gaseous PbOF⁺, singlet, cation of: fluorooxolead by PBE0-D3(BJ)//ωB97X-D3(BJ) (remark: a ground state's spin is unsure) => singlet–triplet splitting ΔEST (triplet minus singlet, no ZPE) -0.03 eV